compound; system; functional; remark; vacuum level difference between the polar faces (positive minus negative) [eV]
isolated slab with 8 metal-atom layers built from bulk ferroelectric Pca21 Hf0.5Zr0.5O2 in the (011) orientation; polar c axis, alternating Hf and Zr planes, under -1.5% biaxial strain, clean surfaces; PBEsol on r2SCAN+rVV10 geometries; "not checked against measurements; it may have no barrier to the lower form; only metastable"; -1.86